Simulation summary

[PBE] Sn3Ge6Si (Cm), neutral Sn vacancy (site 2 of 3), 30-atom cell: mean radial displacement of the defect's first coordination shell (positive outward) = -0.475 angstrom, displacement d_max of the most displaced host atom = 0.497 angstrom
[PBE] rhombohedral ZrTiC2 (R-3m): lattice parameter a = 3.212 angstrom, c-axis lattice parameter = 15.64 angstrom
[revTPSS] orthorhombic W2GeSi3 (Fdd2), tin replacing silicon (next to 3 Ge, 2 Si and 5 W), sublattice concentration 1/12: D(E) averaged from about 0.4 eV below to about 0.4 eV above EF = 0.167 states/eV per atom
[r2SCAN] tetragonal LaY2BiSe4 (P4/mmm): bulk modulus B = 70 GPa
[PBE+D3(BJ)] β-Sn3N4: average volume per atom = 17.2 Å3/atom
[PBEsol+D3] BiSbSe3 (R3m), neutral Bi-on-Sb antisite, under -0.5% of biaxial strain in the (0001) plane, 35-atom cell: theoretical energy gap between occupied and unoccupied states = 0.000 eV
[r²SCAN+D3(BJ)] tetragonal CuI (P4/nmm), sheet, 3-layer stack: ionisation energy = 4.81 eV [experiment: CuI (F-43m): ionisation energy = 6 eV (photoemission threshold)]
[rev-vdW-DF2] alpha-GeSe (Pnma), sheet, 4-layer stack: avg. NN distance rNN = 2.568 angstrom, thickness t measured between outermost atomic centres = 19.16 angstrom, mean interlayer spacing ⟨d⟩ = 5.520 angstrom
[PBE] Ta2NbSi6 (C222), Hf substituting for Nb, 1 in 4: ΔE_sub = 0.19 eV
[PBEsol] FeB-type TiSi, (001) surface, thickness t = 19.9 Å: surface formation energy = 2.71 J/m^2
[PBEsol] wurtzite AlAs (P63mc), (11-20) surface, 4.0 Å film: surface formation energy = 0.66 J/m^2
[PBEsol] monoclinic W3Ge2Si4 (C2/m): VRH shear modulus G = 181.9 GPa, Young's modulus (Voigt–Reuss–Hill average) = 427.2 GPa, ν (Hill average) = 0.174, aggregate compressional wave velocity VP = 6.549 km s⁻¹, S-wave velocity of the polycrystalline material = 4.115 km s⁻¹, elastic Debye temperature θD = 561.0 K
[PBEsol] LuTiN2 (P4/mmm): average volume per atom = 11.1 Å3/atom
[PBE] trigonal Ga3PAsSb (P3m1), tin replacing gallium (next to 1 As and 3 P), sublattice concentration 1/12 (remark: doubtful): ΔE_sub = 0.92 eV
[PBEsol] TiSiC2 (R3m): average volume per atom = 11.6 Å3/atom
[PET-MAD-S 1.6 (machine-learned potential)] tetragonal LaBiAl2O6 (I-42m), (100) surface, thickness t = 8.1 Å: surface formation energy = 1.43 J/m^2